* TiOF2 (space group Cc): r2SCAN+rVV10 atomic volume 12.3 Å3/atom